Crystal, Space group, Theory, Result, expt.
rhombohedral Mn3Zn2O8, R-3m, r2SCAN+U, volumetric mass density 5.20 g/cm³, Mn3Zn2O8 (ordered spinel): density = 5.06 g/cm³ (X-ray density)
orthorhombic RhLaSb, Pnma, DFT-r2SCAN, ratio of the DOS at EF to the average DOS on the emptier side 1.45; avg. density of states g(E) (emptier side) 0.52 per eV per atom, -